{"compound": "Ga4P3Bi", "space_group": "I-42m, No. 121", "method": "PET-OMAD-S (machine-learned potential)", "elastic constant C44 [GPa]": 49.36, "Poisson's ratio (Hill average)": 0.265, "longitudinal speed of sound in a polycrystal [km/s]": 4.654, "transverse speed of sound in a polycrystal [km/s]": 2.633, "elastic Debye temperature [K]": 309.3}
{"compound": "CuAu-type In0.5Ga0.5As", "method": "DFT (PBEsol)", "elastic constant C44 [GPa]": 42.67, "Poisson's ratio (Hill average)": 0.274, "Vickers hardness (empirical estimate) [GPa]": 4.941, "longitudinal speed of sound in a polycrystal [km/s]": 4.384, "transverse speed of sound in a polycrystal [km/s]": 2.446, "elastic Debye temperature [K]": 275.9}